NaCl-type cesium bromide
functional: MS2
remark: doubtful: it includes the strain energy of another functional's geometry
total energy with respect to the CsCl structure type: -11.57 meV/atom

NiAl (nickel monoaluminide) (C2/m)
functional: MS-PBEl
remark: doubtful: it includes the strain energy of another functional's geometry
total energy with respect to the CsCl structure type: 96.58 meV/atom

Ba1 Zn1 (P4/mmm)
functional: MACE-MPA-0 (machine-learned potential)
total energy with respect to the CsCl structure type: 0.00 meV/atom